NaCl-type MgO supercell (16 f.u.) with 2 B substituting for Mg and 2 N substituting for O, lowest arrangement found, stress-free, space group Cc, pseudocubic axes a ≤ b ≤ c
functional: DFT (PBEsol)
remark: not checked against measurements; the rock-salt cell is probably only metastable; includes local shifts around the defects
mean Mg polar displacement ⟨u_a⟩: 0.061 Å
mean Mg polar displacement along the b axis: 0.000 Å
mean Mg polar displacement ⟨u_c⟩: 0.070 Å
formal-charge ionic polarization: 37.0 μC/cm2